Simulation summary

When F2 Ru3 S5 [No. 7] is calculated with r²SCAN+rVV10, the formation energy is -1.02 eV/atom.

When RhZrTe4 [P-3m1] is calculated with r²SCAN+rVV10, the formation energy is -0.74 eV/atom.